Simulation summary

β-Li3PO4 in Pmn21, Br substituting for O (site 3 of 3), 1 in 16 by DFT-LDA (remark: doubtful: it includes the strain energy of another functional's geometry) -> substitution energy E_sub 6.33 eV
orthorhombic Cu2AgPS4 in No. 31, selenium dopant on a sulfur site (site 1 of 3), substitution level 1/16 by PET-OMat-S (machine-learned potential) -> substitution energy E_sub 0.30 eV
trigonal Zn5HgS3Te3 in No. 156, aluminum dopant on a zinc site (site 1 of 5), substitution level 1/15 by DFT (r2SCAN) -> unit cell dimension a 4.137 Å, c-axis length 20.44 Å, average distance from the dopant site to its 4 nearest neighbors 2.421 Å, relative change in mean atomic volume 1.186 %
monoclinic TiCaGeO5 in No. 15, vanadium dopant on a titanium site, substitution level 1/4 by r2SCAN+D3(BJ)-ATM -> theoretical maximum gap around the Fermi energy 1.674 eV, theoretical highest occupied to lowest unoccupied eigenvalue gap 1.168 eV
SrNiSi3 in I4mm, Ge substituting for Si (5-fold site), 1 in 27 by DFT (PBEsol) -> electronic density of states near the Fermi level (within about 0.4 eV) 0.317 states/eV per atom
Al4P3As in Pmm2, neutral As vacancy, 32-atom cell, from the pure elements by DFT (r2SCAN) -> energy of formation 4.34 eV
cubic NpO2 (neptunia) in No. 225, (110) facet, d_slab = 5.6 Å by HISS -> maximum local spin moment 2.670 μ_B
orthorhombic Sc5Si2Sb in No. 69, tantalum dopant on a scandium site (4-fold site), substitution level 1/20 by r2SCAN+SOC -> electronic density of states near the Fermi level (within about 0.4 eV) 1.076 states/eV per atom
monoclinic Ni8Y3Ca in No. 8, zinc dopant on a nickel site (site 3 of 4), substitution level 1/24 by hybrid DFT (HSE06) -> substitution energy E_sub -0.28 eV
full-Heusler AuBa2Sb by optB88-vdW -> volume 36.1 Å3/atom
tetragonal CuPdHf in No. 107, (110) facet, d_slab = 9.5 Å by hybrid DFT (HSE06) -> theoretical bandgap 0.00 eV
2H-tungsten(IV) selenide, carbon dopant on a selenium site, substitution level 1/16 by r2SCAN+D3(BJ) -> theoretical maximum gap around the Fermi energy 0.220 eV, theoretical highest occupied to lowest unoccupied eigenvalue gap 0.220 eV [measured: undoped WSe2 (P63/mmc): band gap = 1.22 eV (indirect)]
tetragonal SnZn2SiAs4 in No. 121 by optPBE-vdW -> theoretical bandgap 0.00 eV
monoclinic HgAg4Ge2S7 in No. 9, gold dopant on a silver site (site 2 of 4), substitution level 1/8 by PET-OMat-S (machine-learned potential) -> substitution energy E_sub 0.29 eV
CaNi8 in I4/mmm by PBEsol+DMFT -> largest paramagnetic-state d-shell local moment at long times 0.314 μ_B, maximum instantaneous local moment of a d shell 1.015 μ_B
orthorhombic GaB2As2Sb in No. 44 by DFT-LDA -> theoretical bandgap 0.00 eV